Calculated properties

At the r2SCAN+rVV10 with the gap of HSE06, with independent particles level, ordered GeSb$_{0.25}$As$_{1.75}$ (space group Pmc2$_1$) shows an imaginary part of the film's refractive index at 365 nm of 2.40 and a film RI at 365 nm of 4.14. According to r2SCAN+rVV10, As$_2$Nb$_3$Te$_2$ (space group P$\bar{3}$m1) has a ρ$_{calc}$ of 7.52 g/cm3, an E$_{hull}$ (compound itself excluded from the hull) of 52 meV atom⁻¹, an atomization energy per atom of 5.12 eV atom⁻¹ and a D(E$_F$) of 0.54 per eV per atom. At the hybrid DFT (HSE06) level, In$_2$NdO$_6$Y (space group P31m) (remark: 4f levels left out) shows a calculated E$_g$ (direct) of 3.81 eV. According to DFT (r2SCAN), HfS$_3$Sn (space group Pnma) has a r2SCAN λ$_{ep}$ at 0.1 e⁻/atom doping of 0.97, an α²F-weighted log-average phonon energy from r2SCAN with 0.1 excess electrons per atom of 8.3 meV, an anisotropic T$_c$ at a doping of 0.1 electrons per atom (r2SCAN) of 6.3 K and a r2SCAN superconducting T$_c$ for n-type doping of 0.1 electrons/atom of 6.1 K. At the r2SCAN+U level, LaVO3 (space group Pnma) shows an E$_{form}$ of -3.27 eV atom⁻¹. At the DFT (r2SCAN) level, Sc2TcCu (space group P4/mmm) shows a net magnetization of 0.00 Bohr magnetons per atom. At the r2SCAN+rVV10 level, the (114) surface of Mg2HgZnSe4 (space group I-42m) shows a surface energy of 0.60 J/m2. At the hybrid DFT (HSE06) level, BaLa2O4 (space group Fd-3m) (remark: with a line 89% as strong at 309 cm⁻¹) shows a ν (strongest IR line, HSE06) of 180 cm⁻¹.